DFT results

tetragonal Sr4Au2N in I4/mmm / hybrid DFT (HSE06) / calculated band-gap energy 0.00 eV